Simulation summary

r2SCAN predicts that a Ga atom (bonded to 4 O; 3.40 Å from the defect) at an O vacancy (charge +2; the missing O was bonded to 2 In and 1 Ga; nearest metals In at 2.1 Å, In at 2.4 Å, Ga at 2.8 Å, Ga at 3.1 Å and Zn at 3.3 Å) in amorphous In-Ga-Zn oxide (In:Ga:Zn = 2:3:1) (remark: not checked against measurements; a learned potential made the glass; includes a lasting rearrangement of the glass; without the cell's charged background, about 0.2 eV higher per unit of positive charge; with the core hole its sign may differ) has an initial-state chemical shift of the Ga 1s binding energy from its mean in the defect-free film of 0.02 eV and an initial-state Ga 1s core-level binding energy shift relative to the same atom in the defect-free structure of -0.16 eV.